DFT results

crystal; method; nearest-neighbor Ru distance at the lowest-energy site [Å]; adatom height at the lowest-energy site, relative to the outermost atom of the clean surface [Å]; atoms-in-molecules (AIM) charge at the lowest-energy site [e]; unsigned Hirshfeld spin moment of the adatom in its ground-state adsorption site [μ_B]
a single Zn adatom on Ru(10-10); PBEsol; 2.57; 1.49; 0.22; 0.00